We ran WC on moissanite-6H (silicon carbide) (initially P63mc, polymorph 2) (remark: doubtful: it includes the strain energy of another functional's geometry) and found that its energy relative to the zinc blende structure is -0.90 meV/atom.